First-principles data

## GdIr3B2 [P6/mmm]
r2SCAN results
principal component of the electric field gradient at the iridium site: 5.76 ×10²¹ V/m²
EFG asymmetry parameter η at the Ir site: 0.23

## Rh8Eu3B6 [Fmmm, orthorhombic]
r2SCAN+U results
magnon stiffness constant D: 21 meV Å²
exchange stiffness: 0.76 pJ/m